formula  case  functional  remark  log10(k_rev/s⁻¹) at 300 °C, per site at unit coverages
HF decomposition (HF* → F* + H*) over O-modified Mo(110) with 10.7 O adatoms per nm²  slab area 1.12 × 10⁻¹⁴ cm² per cell  harmonic transition-state theory on optB88-vdW//rev-vdW-DF2  the same calculation in rev-vdW-DF2 missed its lab check on clean surfaces' barriers; the layer rearranges into a lower form than its reference; the layer has a lower arrangement that the search missed  -3.3